Computed values

With PBEsol+SOC, we obtain for indium metal (In) in P6₃/mmc (remark: doubtful) a DOS within ~0.2 eV of EF of 0.451 states/eV per atom and a ⟨vF⟩ of 10.35 10⁵ m/s.
Calculations on the Ta₂W₃ (010) surface in Fmmm (9.1-Å-thick slab) with PBE yield a DOS within ~0.2 eV of EF of 0.708 states/eV per atom.
Calculations on the β-nickel monoaluminide (110) surface (8.1-Å-thick slab) with PW91 yield a DOS within ~0.2 eV of EF of 0.493 states/eV per atom.
Calculations on elemental iron (Fe) in Fm3̄m with PBE (remark: doubtful) yield a DOS within ~0.2 eV of EF of 1.603 states/eV per atom and a ⟨vF⟩ of 3.773 10⁵ m/s.
Calculations on a (001) thin film of niobium(IV) carbide (NbC) (approximately 11 Å thick, with V on the outermost Nb sites) with PBE yield a DOS within ~0.2 eV of EF of 0.501 states/eV per atom.
Calculations on NiAgIn₄ in I422 with PBEsol yield a DOS within ~0.2 eV of EF of 0.458 states/eV per atom.
With PBE, we obtain for the NbWSi₄ (100) surface in C2/m (12.1-Å-thick slab) a DOS within ~0.2 eV of EF of 0.509 states/eV per atom.
With optB88-vdW, we obtain for the SrHfRu₄Si₄ (010) surface in C2/m (4.1-Å-thick slab) a DOS within ~0.2 eV of EF of 0.811 states/eV per atom.